DFT results

| Formula | Symmetry | System | Functional | Remark | Electron band mass [mₑ] |
|---|---|---|---|---|---|
| Al2B3N4P | Imm2 | - | PBE+D3 | - | 0.52 |
| tetragonal K2SnCl6 | - | -3% uniaxial strain parallel to [001] | LDA | - | 0.50 |
| KLuS2 | R-3m | - | LDA | - | 0.52 |
| Cs2PdF6 | Fm-3m | - | SCAN | - | 3.19 |
| LiBaP | P-62m | - | PBE+D3(BJ) | - | 0.34 |
| CdZn5S6 | P3m1 | +3% (0001) biaxial strain | PBEsol+D3 | - | 0.15 |
| ZnTiO3 | R-3 | at the lattice parameters of CdTiO3 | PBEsol | doubtful | 2.76 |
| BaCa2Sb2 | P-3m1 | - | PBE | - | 0.46 |
| GaAlAs2 | Cm | - | PBEsol | - | 0.08 |
| YScInN3 | P3m1 | - | RPBE | - | 0.48 |
| MgMnS2 | R3m | - | PBEsol | not the ground state | 2.76 |
| CaZn3O4 | Amm2 | +1% (010) biaxial strain | LDA | - | 0.24 |